{"formula": "a-Ga2O3", "case": "O atom (bonded to 3 Ga; 3.78 Å from the defect) at an O vacancy with one H 2.9 Å away (charge -1; as H on metal; the missing O was bonded to 3 Ga; the metals nearest to the vacant site are Ga at 1.3 Å, Ga at 1.6 Å, Ga at 2.6 Å, Ga at 3.5 Å and Ga at 3.5 Å)", "xc": "DFT-r2SCAN", "remark": "such values missed their lab check; a learned potential made the glass; metals trap two of the electrons", "¹⁷O NMR quadrupolar coupling parameter C_Q [MHz]": 4.97, "quadrupolar asymmetry": 0.52}
{"formula": "a-InGaZnO4", "case": "O atom (bonded to 3 In and 1 Ga; 3.05 Å from the defect) at an O vacancy with one H 2.7 Å away (charge -1; as H on metal; the missing O was bonded to 1 In and 3 Zn; the metals nearest to the vacant site are In at 1.4 Å, Zn at 2.2 Å, Zn at 2.4 Å, Zn at 3.0 Å and In at 3.2 Å)", "xc": "LAK on r²SCAN geometries", "remark": "such values missed their lab check; a learned potential made the glass; metals trap two of the electrons, and in HSE06 such forms are almost never as stable as charge +1; includes a lasting rearrangement of the glass", "¹⁷O NMR quadrupolar coupling parameter C_Q [MHz]": -2.59}